Calculated properties

spinel Cu2GeO4 in I41/amd by PBEsol => density of electronic states g(E) within roughly 0.4 eV on either side of the Fermi level 0.512 states/eV per atom
Ga3PSb2 in #156, V_P[0], cell size N_atoms = 24 by LDA => density of electronic states g(E) within roughly 0.4 eV on either side of the Fermi level 0.269 states/eV per atom
ordered Hf0.2Ti0.8N in #166, Ta_Hf, on 1 of 4 sublattice sites by r²SCAN+SOC => density of electronic states g(E) within roughly 0.4 eV on either side of the Fermi level 0.405 states/eV per atom
Be3Ti in #12 by r²SCAN+rVV10 => density of electronic states g(E) within roughly 0.4 eV on either side of the Fermi level 0.333 states/eV per atom, degree of spin polarisation around EF 1.79 %, largest on-site spin moment 0.758 Bohr magnetons
orthorhombic PtSi in Pnma, Ag substituting for Pt, 12.5% Ag by rev-vdW-DF2 => density of electronic states g(E) within roughly 0.4 eV on either side of the Fermi level 0.285 states/eV per atom
LiCu3 in #139, V_Cu[0] (site 2 of 2), cell size N_atoms = 32 by r2SCAN (remark: doubtful) => density of electronic states g(E) within roughly 0.4 eV on either side of the Fermi level 0.306 states/eV per atom
Si2CGe in R3m, Al substituting for Si (next to 1 Ge and 3 Si), 1 in 14 by LDA => density of electronic states g(E) within roughly 0.4 eV on either side of the Fermi level 0.167 states/eV per atom
Al2Cu in #164, V_Al[0], biaxially strained by +2% in the (0001) plane ({111} in cubic notation), cell of 27 atoms by SCAN (remark: doubtful) => density of electronic states g(E) within roughly 0.4 eV on either side of the Fermi level 0.342 states/eV per atom
Ge2SiC in #115, P_Si, on 1 of 8 sublattice sites by GFN1-xTB (tight binding) => density of electronic states g(E) within roughly 0.4 eV on either side of the Fermi level 0.163 states/eV per atom
ordered Hf0.5Ti0.5B2 in #71 by PBEsol => density of electronic states g(E) within roughly 0.4 eV on either side of the Fermi level 0.119 states/eV per atom
Ce2LaO3 in #164, V_Ce[0], cell size N_atoms = 24 by PBEsol => density of electronic states g(E) within roughly 0.4 eV on either side of the Fermi level 1.353 states/eV per atom, degree of spin polarisation around EF 12.49 %, total spin moment per cell 1.338 Bohr magnetons, largest on-site spin moment 0.297 Bohr magnetons
MoSi2-type Hf2Cu in #139, H_i[0], 27-atom supercell at -0.8% (001) epitaxial strain by PBEsol => density of electronic states g(E) within roughly 0.4 eV on either side of the Fermi level 0.594 states/eV per atom
Ag11CuSn4 in Fmm2, Ga substituting for Sn (site 1 of 2), 1 in 8 by PBE => density of electronic states g(E) within roughly 0.4 eV on either side of the Fermi level 0.282 states/eV per atom
C15 HfW2 in Fd-3m, neutral W vacancy, 24-atom cell by PBE => density of electronic states g(E) within roughly 0.4 eV on either side of the Fermi level 0.702 states/eV per atom
Mo6InAs in #200, Hg_In, on 1 of 4 sublattice sites by LDA => density of electronic states g(E) within roughly 0.4 eV on either side of the Fermi level 0.517 states/eV per atom
CoPd2Ni in R3m by LDA => density of electronic states g(E) within roughly 0.4 eV on either side of the Fermi level 1.391 states/eV per atom, degree of spin polarisation around EF -57.10 %, largest on-site spin moment 1.881 Bohr magnetons
Zr4C3N in #221 by PBEsol => density of electronic states g(E) within roughly 0.4 eV on either side of the Fermi level 0.201 states/eV per atom, isotropic shear modulus μ (Hill approximation) 183.4 GPa, E_Hill 440.6 GPa, energy of mixing ΔE_mix (reference states: ZrN and ZrC, both in space group Fm-3m) -39.88 meV atom⁻¹
IrPdGe in #129, Au_Pd, on 1 of 8 sublattice sites by PBE => density of electronic states g(E) within roughly 0.4 eV on either side of the Fermi level 0.607 states/eV per atom
ordered Zr0.5Ti0.5N in #123, Hf_Zr, doped with 25% hafnium by r2SCAN => density of electronic states g(E) within roughly 0.4 eV on either side of the Fermi level 0.414 states/eV per atom
ThRu3B2 in #191 by PBEsol => density of electronic states g(E) within roughly 0.4 eV on either side of the Fermi level 0.691 states/eV per atom
PbSi3C3Sn, P_C (site 1 of 3) in a sheet, doped with 16.7% phosphorus by PW91 (remark: doubtful) => density of electronic states g(E) within roughly 0.4 eV on either side of the Fermi level 0.110 states/eV per atom
Ni3CuAl4 in #166, Ga_Al (14-fold site), doped with 25% gallium by PBEsol => density of electronic states g(E) within roughly 0.4 eV on either side of the Fermi level 0.334 states/eV per atom
V12FeCoNi2 in #202 by revPBE => density of electronic states g(E) within roughly 0.4 eV on either side of the Fermi level 1.078 states/eV per atom, energy of mixing ΔE_mix (reference states: V6CoNi and V6FeNi, both in space group Pm-3) -2.524 meV atom⁻¹
BaAg2As2 in I4/mmm by PBE+D3(BJ) => density of electronic states g(E) within roughly 0.4 eV on either side of the Fermi level 0.355 states/eV per atom